First-principles data

Compound & Space group & System & Functional & Remark & Result \\
\hline
WVC$_2$ & P$\bar{6}$ & - & PET-OMat-S (machine-learned potential) & - & volume 10.7 Å³/atom \\
P$_2$OS$_2$ & Cmc2$_1$ & - & DFT-LDA & doubtful: it includes the strain energy of another functional's geometry & energy of formation -0.57 eV/atom \\
Pb$_4$SSe$_2$Te & P2/m & - & hybrid DFT (HSE06) & - & computed band gap 0.65 eV \\
Ti$_5$W & P4/mmm & - & hybrid DFT (HSE06) & - & computed band gap 0.00 eV \\
Ti2HfC3 & Immm & - & r2SCAN+SOC & - & energy of formation -1.03 eV/atom \\
InBNP & P3m1 & - & PET-OMAD-S (machine-learned potential) & - & shear modulus (Hill average) 65.23 GPa; Young's modulus (Hill average) 167.9 GPa; elastic constant C11 229.3 GPa; elastic constant C12 72.79 GPa; elastic constant C13 66.32 GPa; elastic constant C33 325.0 GPa \\
Rb$_2$CsKAg$_4$Te$_4$ & C2/m & - & hybrid DFT (HSE06) & - & lattice constant a 22.66 Å; lattice constant b 4.827 Å; lattice constant c 8.374 Å; density 5.006 g/cm³; mean distance to the nearest neighbour 3.122 Å; β of the conventional cell 111.5 ° \\
AsOF & P$\bar{1}$ & at 4 GPa & HSE06+D3 & - & computed smallest direct gap 5.149 eV \\
ZrPtO4 & I41md & - & WC & - & lowest optical phonon at the zone centre (negative if imaginary) 57.19 cm⁻¹ \\
HfWMo2Te8 & C2 & - & SCAN+rVV10 & - & energy of formation -0.25 eV/atom \\
Y$_2$AsSe & Pmmn & - & OFR2 & - & density of states within about 0.2 eV of the Fermi level 0.288 states/eV per atom \\
Cs$_2$SnF$_3$Br & I4mm & - & hybrid DFT (HSE06) & - & computed band gap 4.45 eV \\